[r²SCAN+rVV10] wurtzite ZnO with Li on 8.33% of the cation sites and Y on 8.33% of the cation sites, stress-free, one quasi-random Zn40Li4Y4O48 cell (remark: the same calculation in HSE06 missed its lab check): computed energy gap (counting any defect levels) = 1.46 eV
[r²SCAN+rVV10] zinc blende Al0.67Sc0.33N with C on 4.17% of the anion sites and O on 4.17% of the anion sites, stress-free, one quasi-random Al32Sc16C2N44O2 cell (remark: the same calculation in HSE06 missed its lab check): computed energy gap (counting any defect levels) = 2.35 eV
[r²SCAN+rVV10] perovskite SrZrO₃ with 1 Zr substituting for Sr and 1 Sr vacancy per 8 formula units, lowest arrangement found, stress-free, space group Pmm2 (remark: not checked against measurements): computed energy gap = 4.18 eV
[rev-vdW-DF2 with spin-orbit coupling] AcBbA BcCaB-stacked bilayer In₂S₃ (α-In₂Se₃ structure) with the tetrahedral sides facing each other, under a vertical pressure of 2 GPa, sites lettered from the bottom, anions in capitals (remark: not checked against measurements; a layer's own planes slip at some shifts, so it may keep its form only by symmetry): computed energy gap = 0.91 eV
[HSE06 on r²SCAN+rVV10 geometries] Zn/Mo co-substituted ZrO₂ (monoclinic, P21/c) with cation fractions of 6.25% and 6.25%, respectively, stress-free, one quasi-random Zr28Zn2Mo2O64 cell (remark: not checked against measurements): computed energy gap (counting any defect levels) = 3.21 eV
[PBEsol] Pbca Hf₀.₅Zr₀.₅O₂ doped with 6.25% Si on the cation sublattice plus 1.56% uncompensated vacancies on the O sublattice, stress-free, one quasi-random Hf15Zr15Si2O63 cell (remark: not checked against measurements): computed energy gap (counting any defect levels) = 1.32 eV
[HSE06 on r²SCAN+rVV10 geometries] wurtzite ZnS with Mg on 25% of the cation sites, stress-free, one quasi-random Zn36Mg12S48 cell, lowest unconstrained path found for polarization reversal in 48 formula units: computed energy gap (at the transition state) = 3.58 eV
[HSE06 on r²SCAN+rVV10 geometries] wurtzite-structure GaN containing 25 at.% beryllium and 25 at.% silicon relative to total cations, stress-free, one quasi-random Ga24Be12Si12N48 cell, uniform polarization reversal through the layered hexagonal structure: computed energy gap (at the transition state) = 2.67 eV